Computed values

## Y3RhSi3 [P-1], neutral Y interstitial, 28-atom cell, from the pure elements
PET-OMat-S (machine-learned potential) results
formation energy E_f: 4.23 eV

## Al2Fe6B [P-62m, no. 189], neutral Fe-on-Al antisite defect, 27-site supercell, all Δμ = 0 relative to the elemental phases
vdW-DF2 results
remark: doubtful: it includes the strain energy of another functional's geometry
formation energy E_f: 1.21 eV

## Ga3InP3Sb [Pmm2, no. 25], neutral interstitial Ga, 32-site supercell, all Δμ = 0 relative to the elemental phases
r2SCAN+SOC results
formation energy E_f: 3.09 eV

## TaSi2C3 [Cm, no. 8], neutral Ta-on-Si antisite defect (site 3 of 4), 36-site supercell, all Δμ = 0 relative to the elemental phases
r2SCAN+SOC results
remark: doubtful: it includes the strain energy of another functional's geometry
formation energy E_f: 0.52 eV

## PbAgNa2Cl6 [R3, no. 146], neutral Cl vacancy defect (site 2 of 2), 30-site supercell, all Δμ = 0 relative to the elemental phases
DFT (PBEsol) results
formation energy E_f: 0.77 eV

## HfGe2Si3N8 [R-3m, no. 166], neutral interstitial N, 28-site supercell, all Δμ = 0 relative to the elemental phases
HSE06 hybrid DFT results
remark: doubtful: two programs disagree under PBEsol
formation energy E_f: 3.36 eV

## CdKSbCl6 [P312, no. 149], neutral interstitial K, 27-site supercell, all Δμ = 0 relative to the elemental phases
r2SCAN meta-GGA results
remark: doubtful: two programs disagree under PBEsol
formation energy E_f: -1.06 eV

## Ga6P5As [P2, no. 3], neutral As-on-P antisite defect (site 2 of 3), 24-site supercell, all Δμ = 0 relative to the elemental phases
PET-OMat-S+D3(BJ) (machine-learned potential) results
formation energy E_f: 0.30 eV

## Nb3Ti2CN4 [P-6m2, no. 187], neutral N-on-C antisite defect, 40-site supercell, all Δμ = 0 relative to the elemental phases
DFT (PBEsol) results
formation energy E_f: -2.68 eV

## Sn4Ge4SSe7 [Pm, no. 6], neutral Ge vacancy defect (site 3 of 3), 32-site supercell, all Δμ = 0 relative to the elemental phases
DFT-LDA results
formation energy E_f: 1.33 eV

## SnIn2Ni6Sb [Pmm2, no. 25], neutral In vacancy defect (site 1 of 2), 30-site supercell, all Δμ = 0 relative to the elemental phases
PET-OMat-S (machine-learned potential) results
formation energy E_f: 2.75 eV

## Sn3GaCuO8 [Cm, no. 8], neutral O vacancy defect (site 2 of 6), 26-site supercell, all Δμ = 0 relative to the elemental phases
HSE06 hybrid DFT results
remark: doubtful: it includes the strain energy of another functional's geometry
formation energy E_f: 2.90 eV

## Al5PAs2Sb2 [R3m, no. 160], neutral Al vacancy defect (site 1 of 5), 40-site supercell, all Δμ = 0 relative to the elemental phases
SevenNet-0 (machine-learned potential) results
formation energy E_f: 1.74 eV

## Pt8Y2P [Cm, no. 8], neutral N interstitial, 33-site supercell, all Δμ = 0 relative to the elemental phases
DFT (PBEsol) results
formation energy E_f: 1.36 eV

## Au5PdCa8 [I-4, no. 82], neutral interstitial Ca, 28-site supercell, all Δμ = 0 relative to the elemental phases
PET-OMat-S (machine-learned potential) results
formation energy E_f: 1.11 eV

## In2CoSc3 [P4/mmm, no. 123], neutral In vacancy defect, 24-site supercell, all Δμ = 0 relative to the elemental phases
HSE06 hybrid DFT results
remark: doubtful: it includes the strain energy of another functional's geometry
formation energy E_f: 2.17 eV

## MoW3SSe7 [Cm, no. 8], neutral Mo-on-W antisite defect (next to 6 Se), 24-site supercell, all Δμ = 0 relative to the elemental phases
SCAN results
remark: doubtful: it includes the strain energy of another functional's geometry
formation energy E_f: -0.51 eV

## MnHf2Ba3O9 [P-3m1, no. 164], neutral Cu interstitial, 30-site supercell, all Δμ = 0 relative to the elemental phases
AM05 results
remark: doubtful: it includes the strain energy of another functional's geometry
formation energy E_f: 4.71 eV

## AlIn2BSb4 [P1, no. 1], neutral B vacancy defect, 32-site supercell, all Δμ = 0 relative to the elemental phases
r2SCAN meta-GGA results
formation energy E_f: -1.16 eV

## HfAu3NaTe4 [P-43m, no. 215], neutral Te vacancy defect, 36-site supercell, all Δμ = 0 relative to the elemental phases
SCAN+rVV10 results
remark: doubtful: it includes the strain energy of another functional's geometry
formation energy E_f: 3.01 eV

## Al3Sc2N5 [Imm2, no. 44], neutral Sc vacancy defect, 50-site supercell, all Δμ = 0 relative to the elemental phases
SevenNet-0 (machine-learned potential) results
formation energy E_f: 8.26 eV

## PbPdTh [F-43m, no. 216], neutral Pd vacancy defect, 24-site supercell, all Δμ = 0 relative to the elemental phases
r2SCAN meta-GGA results
formation energy E_f: 1.94 eV

## Ni4PtCo2Fe [Pmmm, no. 47], neutral Ni vacancy defect (next to 4 Co, 4 Fe and 4 Ni), 32-site supercell, all Δμ = 0 relative to the elemental phases
r2SCAN meta-GGA results
formation energy E_f: 1.98 eV

## Al2Cu2PtRhTi2 [P-4m2, no. 115], neutral Al-on-Cu antisite defect (site 2 of 2), 32-site supercell, all Δμ = 0 relative to the elemental phases
PET-OMat-S (machine-learned potential) results
formation energy E_f: -0.19 eV